Calculated properties

amorphous indium gallium oxide with an atomic In:Ga ratio of 2:1, In atom (neighbours O at 2.08, 2.16, 2.20 and 2.29 Å; H at 1.73 Å; nearest metal In at 3.26 Å; 1.73 Å from the defect) at two interstitial H from a split H2 (charge 0; as one H on metal and a hydroxyl; the metals nearest to either H are In at 1.7 Å, Ga at 2.5 Å, In at 2.7 Å, In at 2.8 Å and In at 3.0 Å) by LAK ΔSCF on r2SCAN geometries (remark: not checked against measurements; a learned potential made the glass) → In 3d BE shift vs. mean In BE of the defect-free film -0.09 eV
orthorhombic IrSi [#62], vacancy-assisted Li migration, on Si's site, paired with a vacancy of Si, axes b < a < c by RPBE on r2SCAN geometries (remark: the same calculation in r2SCAN missed its lab check) → activation energy of diffusion at a fixed vacancy concentration 0.56 eV
amorphous Al2O3 on amorphous SiO2, O atom (bonded to 1 H at 0.96 Å and 1 Si at 1.61 Å with an angle of 117°; bonded to the added H; 1.8 Å into the amorphous SiO2 from the interface) at interstitial H (charge +1; 2.3 Å into the amorphous SiO2 from the interface) in a stack by r2SCAN ΔSCF on HSE06 geometries (remark: atoms' shifts narrowly missed their lab check; one small model of the interface; includes a wider rearrangement of the stack) → XPS binding-energy shift of O 1s from the same atom's defect-free value 0.74 eV
Ir(cycloocta-1,5-diene)(C5H5)_ads → Ir(cyclo[CCH2CH2CHCHCH2CH2CH])(C5H5)_ads + H_ads on the (100) facet of iridium, cod: 1,5-cyclooctadiene by RPBE//rev-vdW-DF2 (remark: this method puts whole depositions too far uphill; an adsorbate's ring lies on the surface, and has nearly left its metal) → surface reaction energy ΔE, each adsorbate in its own cell -1.97 eV
amorphous Ga-Zn oxide (Ga:Zn = 2:1), O atom (bonded to 1 Ga and 2 Zn; 2.58 Å from the defect) at interstitial H (charge -1; as H on metal; nearest metals Ga at 1.6 Å, Ga at 2.7 Å, Zn at 3.0 Å, Zn at 3.0 Å and Ga at 3.1 Å) by r²SCAN (remark: not checked against measurements; a learned potential made the glass; usually not the lowest form at this charge; without the cell's charged background, about 0.2 eV higher per unit of positive charge; with the core hole its sign may differ) → initial-state O 1s core-level binding energy shift relative to the O average in the defect-free film -0.55 eV, change in the atom's initial-state O 1s binding energy on introducing the defect -0.32 eV
amorphous In-Ga-Zn oxide (In:Ga:Zn = 4:1:1), Zn atom (bonded to 4 O; 3.46 Å from the defect) at an O vacancy (charge +2; the missing O was bonded to 2 In, 1 Ga and 1 Zn; nearest metals Zn at 2.2 Å, Ga at 2.3 Å, In at 2.5 Å, In at 2.5 Å and Ga at 3.2 Å) by r²SCAN (remark: not checked against measurements; a learned potential made the glass; includes a lasting rearrangement of the glass; without the cell's charged background, about 0.2 eV higher per unit of positive charge; with the core hole its sign may differ) → initial-state Zn 1s core-level binding energy shift relative to the Zn average in the defect-free film -0.33 eV, change in the atom's initial-state Zn 1s binding energy on introducing the defect -0.03 eV
Mo-N scission by H3PO4 at an oxidized Mo nitride surface (aqueous, cluster model MoO2(OH)-NHMoO2OH), 3 further explicit waters, etchant at 1 mol/L, a path on which the metal first binds the new group by ωB97M-V/SMD//B3LYP-D4 (remark: this method missed its lab check; no saddle was found, so a constrained structure stands in for it; includes the metal's uptake of water; the metal may hold too few waters; forms with a further bridge, which can be much lower, were left out) → ΔG‡ for Mo-N bond cleavage via TS3 measured from the separated reactants at 25 °C -20.6 kJ/mol
out-diffusion of N at Si-terminated C49-TiSi2(021), axes a < c < b, 1.2 N atoms/nm², from its most stable site up to 2.37 Å deep to that on the surface by rev-vdW-DF2 (remark: not checked against measurements; the real surface would probably be partly covered by its own adatoms) → overall activation energy (no ZPE) 0.90 eV, zero-point energy correction to the barrier -0.03 eV, ν0(300 °C) 8.1e+12 s⁻¹
single iridium adatom at a close-packed step of Ni(100) by transition-state theory on RPBE (remark: the same calculation in r2SCAN+rVV10 missed its lab check on barriers; the adatom is metastable, as it's lower once it enters or rearranges the surface) → rate constant k(25 °C) per path for descent of the step by hopping 1.5e-13 s⁻¹, rate constant k(100 °C) per path for descent of the step by hopping 1.8e-08 s⁻¹, rate constant k(250 °C) per path for descent of the step by hopping 0.011 s⁻¹, rate constant k(400 °C) per path for descent of the step by hopping 17 s⁻¹
HfZrO4 [Pc], C on O's site next to Ta on Hf's site, polar orthorhombic phase, Hf and Zr in alternate (001) planes, charge -1, on the O site with 2 Hf at 2.12 to 2.24 Å and 2 Zr at 2.15 to 2.26 Å, atom: Hf with 6 O at 2.12 to 2.27 Å and 1 C at 2.22 Å, 2.2 Å from the defect by r²SCAN → net Bader charge on Hf in the ground state 2.57 e, defect-induced change in the Bader charge on hafnium -0.09 e
the reaction SiH4* → SiH3* + H* on Si-terminated tetragonal MoSi2(112) precovered with 8.1 Cl per nm², 1.24 nm² cell by RPBE//rev-vdW-DF2 (remark: the surface itself rearranges; the layer has a lower arrangement that the search missed; the layer rearranges into a higher form than its reference, and a lower one may exist; may include a further rebuilding of the surface; a lower path, on which other bonds change too, may exist; the reactant is unbound in this method, so this means little) → activation energy (Ea) relative to the adsorbed reactant state 1.86 eV
p(2×2)-reconstructed clean Si(100) with buckled dimers, one impact of a neutral 25 eV Br atom, incident along the normal, aimed at a point 0.1 Å from the highest Si atom, on a line that passes 0.10 Å from Si at the top and 1.82 Å from Si 1.4 Å below the top, slab at 0 K, at the moment of the greatest force on the projectile by HSE06 on r2SCAN geometries (remark: not checked against measurements; one trajectory, not a mean) → potential energy change ΔE_pot from the resting slab and far-off projectile 4.46 eV
clean AlN(10-10), reaction AsH3(g) → AsH2* + H* (dissociative adsorption; AsH2 goes to the Al atom and H to the N atom) at two top atoms that face each other across a trough (bare Al and bare N), 1.23 nm² cell by RPBE//r2SCAN+rVV10 (remark: r2SCAN+rVV10 missed its lab check on barriers) → E_act (adsorbed reactants → TS) 0.32 eV, energy of the activated complex with the isolated reactants taken as zero -0.08 eV, reverse activation energy 1.29 eV
In on Al's site near the interface of Al2O3 on As-terminated In0.5Ga0.5As(001), 0.2 Å into the amorphous Al2O3 from interface 1, the upper As-terminated (001) face of In0.5Ga0.5As against Al2O3, at a site bonded to 1 As + 4 O by r²SCAN (remark: one site in one model; includes a wider rearrangement of the stack; not converged with the cell's size; the same calculation in HSE06 missed its lab check) → spacing of the (q/q−1) and (q+1/q) charge transition levels, U_eff = ε(q/q−1) − ε(q+1/q), at q = -1 0.22 eV
monoclinic Ga2O3, O monovacancy neighboring a Ti-on-Ga substitution, on the Ga site with 6 O neighbours at a mean 2.00 Å and the O site with 4 Ga neighbours at a mean 2.01 Å, net spin 0 μB at charge +3 and 1 μB at charge +2 by HISS (remark: one charge is never the lowest (negative U); the pair isn't bound at some charges) → generalised configuration coordinate offset ΔQ between the +3 and +2 charge states 1.72 amu^½ Å, maximum ionic displacement between the +3 and +2 charge states 0.13 angstrom
amorphous In-Ga-Zn oxide (In:Ga:Zn = 1:3:6), Zn atom (bonded to 4 O; 3.41 Å from the defect) at an O vacancy with one H 2.9 Å away (charge -1; as H on metal; the missing O was bonded to 1 Ga and 2 Zn; the metals nearest to the vacant site are Ga at 1.5 Å, Zn at 1.7 Å, Zn at 1.8 Å, Zn at 2.7 Å and Ga at 3.3 Å) by r²SCAN (remark: not checked against measurements; a learned potential made the glass; metals trap two of the electrons, and in HSE06 such forms are almost never as stable as charge +1; without the cell's charged background, about 0.2 eV higher per unit of positive charge; with the core hole its sign may differ) → initial-state Zn 1s core-level binding energy shift relative to the Zn average in the defect-free film 0.60 eV, change in the atom's initial-state Zn 1s binding energy on introducing the defect 0.14 eV
clean m-WO3(001), etch step *W + *OH + HF(g) → *W-F + H2O(g) (HF turning OH into H2O; once the site has reacted with 1 HF), 1.08 nm² cell by r2SCAN+rVV10 (remark: not checked against measurements; the barrier may be largely the molecule's release from another site) → E(TS) − E(adsorbed state) 0.04 eV, relative energy of the transition state, with the separated reactants as zero -0.88 eV, activation energy of the reverse reaction, measured from the adsorbed products 0.11 eV
the gas-phase abstraction RhH(CO)4 + O → Rh(CO)4 + OH by r2SCAN-D4//ωB97X-D3(BJ) (remark: the same calculation in ωB97M-V missed its lab check on transition metals' reaction enthalpies) → molar reaction enthalpy ΔrH at T = 298 K -156.3 kJ/mol
amorphous SiO2 with 1.4 free OH per nm², ligand transfer O* + SOF2 → O-SOF* + F*, which hands F to a top Si atom (originally bonded to 4 O), 1.45 nm² cell by HSE06-D3(BJ)//r2SCAN+rVV10 (remark: not checked against measurements; one patch of a glass that a learned potential made; the site is in a strained three-membered ring; the surface is metastable, as it has a lower form) → ΔE_ads before reaction (negative if bound) -0.48 eV, energy of the product relative to the separated reactants -1.94 eV
single gas-phase pair of neutral Os and Hg atoms, lowest electronic state found, positive if the Hg end is positive by scalar-relativistic r2SCAN → permanent dipole moment (PDM) at R = 1 Å -1.57 D, permanent dipole moment (PDM) at R = 1.1 Å 1.12 D, permanent dipole moment (PDM) at R = 1.2 Å 0.12 D, permanent dipole moment (PDM) at R = 1.3 Å -0.31 D, permanent dipole moment (PDM) at R = 1.4 Å 0.19 D, permanent dipole moment (PDM) at R = 1.5 Å 0.81 D
polar orthorhombic (Pca21) Hf0.5Zr0.5O2 with Ca on 6.25% of the cation sites and compensating vacancies on 3.12% of the O sites, (001) film at -2% biaxial strain, one quasi-random Hf15Zr15Ca2O62 cell, uniform polarization reversal with the polar and spacer layers swapping roles by LDA (remark: the same calculation in r2SCAN+rVV10 missed its lab check; real films switch at far lower fields) → intrinsic coercive field for forward switching, from the steepest slope of the energy path 11.1 MV/cm, intrinsic coercive field from max. dE/dP along the path, backward switching 3.6 MV/cm
single-layer MoS2 in which S has been replaced by O at a density of 0.7 per square nanometre, recoil ejection of Mo from the surface, kick along the outward normal to the Mo atom, which has 5 Mo-S and 1 Mo-O bonds to the surface and lies 1.63 Å below the highest atom, 1.40 nm² cell at 0 K by HSE06 on r2SCAN geometries (remark: not checked against measurements) → E_removal (neutral Mo to infinite separation, unrelaxed) 13.95 eV
V_O–2H complex near the Al2O3/Al0.25Ga0.75N(0001) interface, 0.8 Å into the amorphous Al2O3 from interface 1, the Ga face, (0001), of Al0.25Ga0.75N against Al2O3 by r²SCAN (remark: one site in one model; the same calculation in HSE06 missed its lab check) → defect transition level (+2/0) above EV of Al0.25Ga0.75N 1.85 eV
one He atom on free-standing monolayer 1H-WS2 with a vacancy of one W and three of its S neighbours (cut from the upper face) by transition-state theory on HSE06-D3(BJ) on r2SCAN+rVV10 geometries (remark: not checked against measurements; the defect has reconstructed, with an atom moved to another site; rough, by a factor of ten or more; no tunnelling) → common logarithm of the passage rate in s⁻¹ through one opening from gas at 1 bar and 25 °C -28.6, common logarithm of the passage rate in s⁻¹ through one opening from gas at 1 bar and 400 °C -8.8
reaction of VOCl3 with N2H4 to form VO(NH2NH)Cl2 and HCl in the gas phase by PBE0-D3(BJ)//ωB97X-D3(BJ) (remark: the same calculation in ωB97M-V missed its lab check on activation energies; the saddle lies below the separated products) → ΔH‡(298 K) relative to separated reactants on the singlet surface -26.4 kJ/mol
amorphous multicomponent oxide with In, Ga and Zn cations in a mole ratio of 1:1:2, In atom (bonded to 5 O; to 6 O without the defect; 3.88 Å from the defect) at an O vacancy with one H 4.8 Å away (charge -1; as H on metal; the missing O was bonded to 1 In and 2 Zn; the metals nearest to the vacant site are In at 1.4 Å, Zn at 2.0 Å, Zn at 2.5 Å, Zn at 3.1 Å and Zn at 3.3 Å) by r²SCAN (remark: such values missed their lab check, which had only other elements; a learned potential made the glass; metals trap two of the electrons, and in HSE06 such forms are almost never as stable as charge +1) → ¹¹⁵In C_Q 268 MHz, asymmetry parameter η of the electric field gradient tensor 0.21
monoclinic Pd3Ta4Te16 [#12], r2SCAN structure, axes b < c < a by r²SCAN (remark: without dispersion, so weakly bound layers or chains may lie too far apart) → average Fermi velocity 3.63 ×10⁵ m/s
As_Ga substitutional defect near the HfO2/GaAs(110) interface, 4.9 Å into the GaAs from interface 2, the lower (110) face of GaAs against HfO2, at a site bonded to 4 As by HSE (remark: one site in one model; this method missed its lab check) → vertical trap level above EV of GaAs, charge state +2 → +1 0.50 eV, structural relaxation energy after vertical charging, q = +2 to q = +1 0.23 eV, vertical trap level above EV of GaAs, charge state +1 → +2 0.04 eV, structural relaxation energy after vertical charging, q = +1 to q = +2 0.22 eV, mass-weighted structural difference between the equilibrium geometries in charge states +2 and +1 2.8 amu^½ Å
gaseous SnCl2(OMe), name: dichloro(methoxo)tin by binary-encounter-Bethe (BEB) theory on Hartree-Fock orbitals with an ωB97M-V threshold (remark: this method missed its lab check) → peak value of the total electron ionisation cross-section Q_ion 13.5 Å²
reactant complex of the gas-phase abstraction Cu(Me-amd) + H → Cu(CH3NC(CH3)NCH2) + H2, doublet; Me-amd: N,N'-dimethylacetamidinate by PW6B95-D3(BJ)//ωB97X-D3(BJ) (remark: not checked against measurements) → H(298 K) − ΣH(free reactants, 298 K) -186.3 kJ/mol
rearranged a-Si3N4 with F and NH, loaded with 5.2 adsorbed HF per nm², 1.16 nm² cell by r2SCAN+rVV10 (remark: a rebuilt layer, which a real surface needn't reach; one patch of a glass that a learned potential made) → valence band edge of the top half of the slab, referenced to the vacuum level -5.18 eV, lowest unoccupied eigenvalue of the upper half of the slab, aligned to the vacuum level -0.97 eV
initially bare amorphous InGaZnO4, after adsorbing 3.4 HF per nm², reaction HF(g) → HF(surface, split or whole), 1.16 nm² cell by HSE06//r2SCAN+rVV10 (remark: not checked against measurements; a rebuilt layer, which a real surface needn't reach; one patch of a glass that a learned potential made) → ΔEr averaged over coverage from 0 to this value -1.69 eV, mean energy of reaction for raising the coverage from 1.7 per nm² to this value -1.75 eV